When the (221) surface plane of tetragonal Ti2NbBi [P4_2/mmc, no. 131] is calculated with DFT (LDA), the work function is 4.02 eV.
We ran DFT (r2SCAN) on rhombohedral ordered YMg1.5Zn1.5 [R3m, no. 160] and found that its volume is 20.6 Å³ per atom.
We ran DFT (r2SCAN) on the (100) surface of Mn5Co6Ga [Cmmm] and found that its surface energy is 2.30 J/m².
When the (100) surface plane of cubic ScRu4Ga3 [Im-3m, no. 229] is calculated with DFT (r2SCAN), the surface energy is 2.26 J/m².